amorphous HfO2 on amorphous In2O3, In atom (bonded to 5 O at 2.03 to 2.50 Å; 2.4 Å from the defect's centre; 3.1 Å into the amorphous In2O3 from the interface) at an O vacancy (charge 0; 1.3 Å into the amorphous In2O3 from the interface) in a stack
functional: PBEsol ΔSCF on HSE06 geometries
remark: atoms' shifts narrowly missed their lab check; one small model of the interface
core-level shift (CLS) of In 3d from its mean binding energy inside the pristine (defect-free) amorphous In2O3: -0.02 eV
initial-state (IS) core-level shift ΔE_IS of In 3d, with the mean binding energy inside the defect-free amorphous In2O3 taken as zero: 0.33 eV
In 3d CLS, screening part (ref. mean line inside defect-free a-In2O3): -0.35 eV

amorphous InGaZnO_x (In/Ga/Zn molar ratio 2/1/3), In atom (with a share of the trapped electrons; neighbours O at 2.13, 2.36, 2.37 and 2.41 Å; nearest metal Zn at 3.17 Å; 2.02 Å from the defect) at an O vacancy (charge 0; the missing O was bonded to 2 In and 1 Zn; nearest metals In at 2.0 Å, Zn at 2.3 Å, In at 2.6 Å, Zn at 2.6 Å and In at 3.0 Å)
functional: r2SCAN ΔSCF
remark: not checked against measurements; a learned potential made the glass; it may ionize in a larger cell
In 3d chemical shift in binding energy, referenced to the average of all In sites in the defect-free film: -0.71 eV